Crystal; System; Method; Remark; Result
amorphous InGaZnO₄ with a low mass density of 4.75 g cm⁻³; "In atom (with a share of the trapped electrons; neighbours O at 2.06, 2.13 and 2.22 Å; nearest metal Zn at 2.92 Å; 5.11 Å from the defect) at interstitial H (charge -1; as a hydroxyl; nearest metals Zn at 2.3 Å, In at 2.6 Å, In at 2.7 Å, In at 2.8 Å and Ga at 2.9 Å)"; HSE06 ΔSCF on r²SCAN geometries; "not checked against measurements; a learned potential made the glass; metals trap two of the electrons, and in HSE06 such forms are almost never as stable as charge +1; includes a lasting rearrangement of the glass; without the cell's charged background, about 0.2 eV higher per unit of positive charge"; In 3d core-level shift (CLS) from the mean In binding energy in the pristine film -0.53 eV
amorphous In-Ga-Zn oxide (In:Ga:Zn = 4:1:1); "In atom (with a share of the trapped electrons; neighbours O at 2.07, 2.10, 2.30 and 2.43 Å; nearest metal Ga at 2.80 Å; 1.67 Å from the defect) at an O vacancy (charge 0; the missing O was bonded to 1 In, 1 Ga and 2 Zn; nearest metals Ga at 1.6 Å, In at 1.7 Å, Zn at 2.4 Å, Zn at 2.5 Å and Zn at 3.5 Å)"; HSE06 ΔSCF on r²SCAN geometries; "not checked against measurements; a learned potential made the glass"; In 3d core-level shift (CLS) from the mean In binding energy in the pristine film -0.31 eV
a-InGaZnO (In:Ga:Zn = 2:1:1); "In atom (neighbours O at 2.13, 2.20, 2.22, 2.33 and 2.34 Å; H at 1.75 Å; nearest metal Zn at 3.03 Å; 1.75 Å from the defect) at interstitial H (charge -1; as H on metal; nearest metals In at 1.8 Å, Ga at 2.6 Å, Zn at 2.7 Å, Zn at 2.7 Å and In at 2.7 Å)"; LAK ΔSCF on r²SCAN geometries; "not checked against measurements; a learned potential made the glass; usually not the lowest form at this charge; includes a lasting rearrangement of the glass; without the cell's charged background, about 0.2 eV higher per unit of positive charge"; In 3d core-level shift (CLS) from the mean In binding energy in the pristine film -0.26 eV
Al₂O₃ on the In-terminated InP(001) surface; "In atom (bonded to 4 P at 2.55 to 2.56 Å; 9.4 Å into the InP from the interface) in a stack"; r²SCAN ΔSCF on HSE06 geometries; "atoms' shifts narrowly missed their lab check; one small model of the interface"; In 3d binding energy shift relative to the average inside the InP layer 0.00 eV
amorphous In2O3; nearest metal to an H on metal at interstitial H (charge -1); LAK ΔSCF on r²SCAN geometries; "not checked against measurements; a learned potential made the glass; without the cell's charged background, about 0.2 eV higher per unit of positive charge; some sites include a lasting rearrangement of the glass; most sites probably have a lower form"; "avg. ΔBE(In 3d) (16 In sites, vs. mean In BE of the defect-free film) -0.21 eV; min. ΔBE(In 3d) (16 In sites, vs. mean In BE of the defect-free film) -0.57 eV; In 3d BE shift vs. the defect-free film's In mean (highest of 16 sites occupied by In) 0.20 eV; chemical shift of the In 3d binding energy with respect to its average in the defect-free film, averaged over the 4 In atoms bound to 4 O and 1 H -0.04 eV; chemical shift of the In 3d binding energy with respect to its average in the defect-free film, averaged over the 11 In atoms bound to 5 O and 1 H -0.29 eV"
amorphous In-Ga-Zn oxide (In:Ga:Zn = 2:1:3); "In atom (neighbours O at 2.15, 2.15, 2.21 and 2.28 Å; H at 1.75 Å; nearest metal Zn at 2.87 Å; 1.75 Å from the defect) at interstitial H (charge -1; as H on metal; nearest metals In at 1.8 Å, In at 2.5 Å, In at 2.9 Å, In at 3.2 Å and Zn at 3.3 Å)"; HSE06 ΔSCF on r²SCAN geometries; "not checked against measurements; a learned potential made the glass; usually not the lowest form at this charge; without the cell's charged background, about 0.2 eV higher per unit of positive charge"; In 3d core-level shift (CLS) from the mean In binding energy in the pristine film -0.10 eV
indium zinc oxide (amorphous, 1 In per 1 Zn); "In atom (neighbours O at 2.10, 2.16, 2.17, 2.18, 2.28 and 2.32 Å; nearest metal Zn at 3.10 Å; 3.83 Å from the defect) at interstitial H (charge +1; as a hydroxyl; nearest metals In at 2.5 Å, In at 2.6 Å, In at 2.9 Å, In at 3.2 Å and Zn at 3.2 Å)"; HSE06 ΔSCF on r²SCAN geometries; "not checked against measurements; a learned potential made the glass; includes a lasting rearrangement of the glass; without the cell's charged background, about 0.2 eV higher per unit of positive charge"; In 3d core-level shift (CLS) from the mean In binding energy in the pristine film 0.15 eV
amorphous In-Ga-Zn oxide (In:Ga:Zn = 4:2:3); "In atom (neighbours O at 2.06, 2.06, 2.12, 2.19 and 2.22 Å; nearest metal Zn at 3.00 Å; 2.7 Å from the defect) at interstitial H (charge +1; as a hydroxyl; nearest metals In at 2.6 Å, In at 2.7 Å, Zn at 2.9 Å, In at 3.2 Å and In at 3.3 Å)"; r²SCAN ΔSCF; "not checked against measurements; a learned potential made the glass; without the cell's charged background, about 0.2 eV higher per unit of positive charge"; In 3d core-level shift (CLS) from the mean In binding energy in the pristine film 0.38 eV
indium gallium oxide (amorphous, 1 In per 1 Ga); "In atom (with a share of the trapped electrons; neighbours O at 2.06, 2.12, 2.12 and 2.42 Å; nearest metal In at 3.03 Å; 1.76 Å from the defect) at an O vacancy (charge 0; the missing O was bonded to 3 In; nearest metals In at 1.8 Å, In at 2.0 Å, In at 2.0 Å, Ga at 3.2 Å and In at 3.6 Å)"; HSE06 ΔSCF on r²SCAN geometries; "not checked against measurements; a learned potential made the glass"; In 3d core-level shift (CLS) from the mean In binding energy in the pristine film -0.34 eV
a-InGaZnO (In:Ga:Zn = 3:1:1); "In atom (with a share of the trapped electrons; neighbours O at 2.15, 2.18, 2.21, 2.22 and 2.25 Å; nearest metal In at 2.89 Å; 2.55 Å from the defect) at interstitial H (charge -1; as a hydroxyl; nearest metals Zn at 2.3 Å, Zn at 2.5 Å, In at 2.5 Å, In at 2.8 Å and Ga at 3.0 Å)"; HSE06 ΔSCF on r²SCAN geometries; "not checked against measurements; a learned potential made the glass; metals trap two of the electrons, and in HSE06 such forms are almost never as stable as charge +1; includes a lasting rearrangement of the glass; without the cell's charged background, about 0.2 eV higher per unit of positive charge"; In 3d core-level shift (CLS) from the mean In binding energy in the pristine film -0.08 eV
amorphous In-Ga-Zn oxide (In:Ga:Zn = 1:1:2); "In atom (neighbours O at 2.06, 2.10, 2.31 and 2.32 Å; H at 1.72 Å; nearest metal Zn at 3.08 Å; 1.72 Å from the defect) at an O vacancy holding one H (charge +1; as H on metal; the missing O was bonded to 2 In and 2 Zn; nearest metals In at 1.9 Å, Zn at 2.5 Å, In at 2.6 Å, Zn at 3.0 Å and Zn at 3.4 Å)"; LAK ΔSCF on r²SCAN geometries; "not checked against measurements; a learned potential made the glass; without the cell's charged background, about 0.2 eV higher per unit of positive charge"; In 3d core-level shift (CLS) from the mean In binding energy in the pristine film 0.21 eV
amorphous InGaZnO₄ capped with amorphous SiO₂ (model no. 2); "In atom (bonded to 5 O at 2.08 to 2.24 Å; 6.5 Å into the amorphous InGaZnO4 from the interface) in a stack"; PBEsol ΔSCF on HSE06 geometries; "atoms' shifts narrowly missed their lab check; one small model of the interface"; "In 3d core-electron binding energy shift (ΔCEBE), with the a-InGaZnO₄ interior average set to zero -0.18 eV; initial-state contribution to the In 3d core-level shift relative to the mean line inside the amorphous InGaZnO₄ -0.17 eV; final-state part of the In 3d CLS (vs. a-InGaZnO₄ interior mean) -0.01 eV"